{"formula": "MnNi₃Cu₄", "sg": "C2/m, No. 12", "xc": "r²SCAN", "density of states at the Fermi level [per eV per atom]": 0.54}
{"formula": "Sc₆As₅Se", "sg": "C2/m, No. 12", "xc": "r²SCAN", "shortest Sc–As bond length [angstrom]": 2.69, "shortest Sc–Se bond length [angstrom]": 2.78}
{"formula": "V₃O₅F", "sg": "P2₁, No. 4", "xc": "r2SCAN+U", "shortest V–O bond length [angstrom]": 1.73, "shortest V–F bond length [angstrom]": 2.05}
{"formula": "Ti₃RhSi₃", "sg": "Cmcm, No. 63", "xc": "r²SCAN", "reflectance (λ = 450 nm) [%]": 46, "reflectance (λ = 550 nm) [%]": 50, "reflectance (λ = 633 nm) [%]": 53, "reflectance (λ = 650 nm) [%]": 54}
{"formula": "LiPd₆Be₅", "sg": "Immm, No. 71", "xc": "r²SCAN", "Re ε_r at 633 nm wavelength": -6.1, "imaginary part of the dielectric function at 633 nm": 15}
{"formula": "CaCoF₆", "sg": "R3̄, No. 148", "xc": "r2SCAN+U", "electron mass m* in the basal (ab) plane [m0]": 11, "electron mass parallel to the c-axis [m0]": 12}
{"formula": "CeY₂NpO₈", "sg": "Pmmm, No. 47", "xc": "r²SCAN", "effective hole mass parallel to a [m0]": 4.0, "hole effective mass along the b axis [m0]": 17}
{"formula": "NdSb", "sg": "Fm3̄m, No. 225", "xc": "HSE06", "remark": "4f levels left out", "calculated bandgap [eV]": 0.00}
{"formula": "T-GdTaO₄", "xc": "r²SCAN", "separation of the two highest valence bands in the VBM spin channel [eV]": 0.00}
{"formula": "Sr₂Sn₂Bi", "sg": "P4/mbm, No. 127", "case": "Mössbauer hyperfine parameters of 119Sn", "xc": "r2SCAN+rVV10", "Sn isomer shift relative to CaSnO₃ or SnO₂ [mm/s]": 2.17, "quadrupolar splitting for Sn [mm/s]": 1.38, "electric field gradient V_zz at Sn [×10²¹ V/m²]": -16.5, "(V_xx − V_yy)/V_zz at the Sn site": 0.23}
{"formula": "PdIrTeO6", "sg": "P-31c", "xc": "r²SCAN", "electric field gradient V_zz at Te [×10²¹ V/m²]": 7.10, "(V_xx − V_yy)/V_zz at the Te site": 0.01, "electric field gradient V_zz at O [×10²¹ V/m²]": -12.8, "(V_xx − V_yy)/V_zz at the O site": 0.36, "O NQCC (absolute value) [MHz]": 7.92, "highest-frequency O NQR line [MHz]": 2.32}
{"formula": "CdIrF₆", "sg": "R3̄, No. 148", "xc": "r2SCAN + spin-orbit coupling", "MAE per unit volume [MJ/m³]": -20.5, "magnetocrystalline energy [meV per magnetic atom]": -14, "spin contribution to the magnetization [T]": 0.10}
{"formula": "K₃Ta₂AsS₁₁", "sg": "Cc, No. 9", "xc": "r²SCAN", "elastic constant C44 [GPa]": 10.0, "elastic constant C55 [GPa]": 13.0, "elastic constant C66 [GPa]": 11.1, "elastic constant C15 [GPa]": -7.0, "elastic constant C25 [GPa]": -1.1, "elastic constant C35 [GPa]": -2.0}
{"formula": "SrPdPtBi₂", "sg": "P2₁/m, No. 11", "xc": "r2SCAN+rVV10", "absorption cross section per unit volume of a small sphere in water from 400 to 700 nm [μm²/μm³]": 23, "absorption cross section per unit volume of a small sphere in water from 700 to 1350 nm [μm²/μm³]": 6.7}
{"formula": "Pd₅GaSe", "sg": "P4/mmm, No. 123", "xc": "r²SCAN", "plasma energy [eV]": 3.28, "rms band velocity at the Fermi level [×10⁵ m/s]": 3.36, "bulk resistivity × electron mean free path [×10⁻¹⁶ Ω m²]": 17.5, "smallest principal plasma frequency [eV]": 3.27, "maximum plasma frequency [eV]": 3.28, "ρλ product along the best axis [×10⁻¹⁶ Ω m²]": 17.1}
{"formula": "Ru₃AuAl₄", "sg": "Pmmm, No. 47", "xc": "r²SCAN", "interband imaginary permittivity ε″ at 0.5 eV": 23, "interband imaginary permittivity ε″ at 0.75 eV": 18, "interband imaginary permittivity ε″ at 1 eV": 13, "interband imaginary permittivity ε″ at 1.25 eV": 13, "interband imaginary permittivity ε″ at 1.5 eV": 12, "interband imaginary permittivity ε″ at 2 eV": 16}